Calculated properties

compound	symmetry	case	method	volume [Å³ per atom]
Al₂Se₂Te	I4₁md	at 8 GPa	PET-OMat-S (machine-learned potential)	24
CdSnZn₂Te₄ (cadmium tin zinc telluride)	I-4	-	PBEsol+D3(BJ)	33